DFT results

r2SCAN gives Ca2SnSe3 in No. 12 a net magnetization of 0.00 μB per atom.

HSE06 gives ZrMo2O8 in Pmn21 a net magnetization of 0.00 μB per atom.

r2SCAN+D4 predicts that LuScC in No. 160 (remark: the magnetic order is undecided) has a net magnetization of 0.07 μB per atom.

LDA predicts that Zr2NiCuInSn in No. 160 has a net magnetization of 0.00 μB per atom.

r2SCAN predicts that AlSi6 in No. 164 has a net magnetization of 0.00 μB per atom.

r2SCAN gives BaSi2S5 in I-42m a net magnetization of 0.00 μB per atom.

r2SCAN gives SrZr5SbN3 in No. 119 a net magnetization of 0.00 μB per atom.

r2SCAN+rVV10 predicts that Rb2SrTaO3N in No. 7 has a net magnetization of 0.00 μB per atom.

r2SCAN gives Sr2Rh3 in No. 166 a net magnetization of 0.00 μB per atom.

HSE06 gives MgGa2SnN4 in No. 7 a net magnetization of 0.00 μB per atom.

r2SCANh predicts that RbScTe2 in R-3m has a net magnetization of 0.00 μB per atom.

r2SCAN predicts that Ni31B30 in No. 12 has a net magnetization of 0.00 μB per atom.

r2SCAN predicts that CaTi2O4 in Cmcm has a net magnetization of 0.00 μB per atom.

HSE06 predicts that orthorhombic perovskite SrTcO3 in No. 62 has a net magnetization of 0.00 μB per atom.

r2SCAN gives dipotassium disilicate (K2Si2O5) in No. 67 a net magnetization of 0.00 μB per atom.

r2SCAN gives AgCuGa2O4 in No. 187 a net magnetization of 0.00 μB per atom.

r2SCAN gives Pb18PtZr5Ti12O54 in No. 6 a net magnetization of 0.00 μB per atom.

PBEsol predicts that KCa2Au4 in No. 139 has a net magnetization of 0.00 μB per atom.

HSE06 predicts that Cs2CuSbSe4 in No. 82 has a net magnetization of 0.00 μB per atom.

r2SCAN predicts that Ti4Ta2C4Sb3 in No. 187 has a net magnetization of 0.00 μB per atom.

r2SCAN+rVV10 gives K3AgTe in No. 161 a net magnetization of 0.00 μB per atom.

r2SCAN gives Ti6GaC5Sb in No. 11 a net magnetization of 0.00 μB per atom.

r2SCAN gives Tl2Mg2S3 in No. 166 a net magnetization of 0.00 μB per atom.

r2SCAN gives TaWN2 in No. 166 a net magnetization of 0.00 μB per atom.